DFT results

Calculations on Al4Ga3P7 in R3m (R3m configuration, 29% heteroatomic pairs) with GFN1-xTB (tight binding) yield a ΔE relative to the R3m ordered structure (43% unlike pairs) of 9.900 meV atom⁻¹.